According to r2SCAN, monoclinic FeSi3(100) surface in P21/m (no spin) has a workfunction of 4.81 eV.